formula; symmetry; functional; result
Sr2Au4Ge3As; P-4m2; r²SCAN; "Au 5d orbital occupancy per atom 9.6; centroid of the occupied Au 5d PDOS (EF = 0) -5.07 eV; Ge 4s orbital occupancy per atom 1.7; centroid of the occupied Ge 4s PDOS (EF = 0) -8.54 eV; Ge 4p orbital occupancy per atom 3.2; centroid of the occupied Ge 4p PDOS (EF = 0) -3.20 eV"
RbCuHfTe3; P21/m; r2SCAN+rVV10; "Rb 4p orbital occupancy per atom 6.0; centroid of the occupied Rb 4p PDOS (E_VBM = 0) -12.09 eV; Cu 3d orbital occupancy per atom 9.8; centroid of the occupied Cu 3d PDOS (E_VBM = 0) -2.71 eV; Hf 5d orbital occupancy per atom 2.8; Te 5s orbital occupancy per atom 1.8"